{"formula": "PaCs3Se8", "sg": "No. 121", "xc": "r²SCAN+rVV10", "Pugh ratio (K/G)": 2.08, "longitudinal wave speed c_L [km/s]": 2.50, "transverse acoustic velocity [km/s]": 1.35, "average sound speed v_avg [km/s]": 1.51, "Debye temperature θ_D [K]": 137, "theoretical minimum κ_L [W m⁻¹ K⁻¹]": 0.27}